Simulation summary

1. zinc-blende gallium phosphide (No. 216), Ru_Ga center, defect charge +1, concentration 1e20 cm⁻³, carrier-phonon scattering not included: HSE06 (partly with r²SCAN force constants) + T-matrix and Boltzmann transport (remark: the same calculation in r2SCAN missed its lab check on dopants that give free carriers; the defect's scattering is probably a little low; from a small supercell, whose images affect the defect strongly) phonon thermal conductivity k_ph at 300 K for a Casimir length of 20 nm 7.37 W m⁻¹ K⁻¹, phonon thermal conductivity k_ph at 300 K for a Casimir length of 100 nm 18.8 W m⁻¹ K⁻¹, phonon thermal conductivity k_ph at 300 K for a Casimir length of 1000 nm 47.0 W m⁻¹ K⁻¹
2. the reaction Ni(tmeda)Cl2* + Al* → Ni(tmeda)Cl* + AlCl* on Al-terminated Ni2Al3(10-11), tmeda: tetramethylethylenediamine: r²SCAN+rVV10//rev-vdW-DF2 (remark: this method puts whole depositions too far uphill) energy change of the surface reaction, each species adsorbed on its own -0.29 eV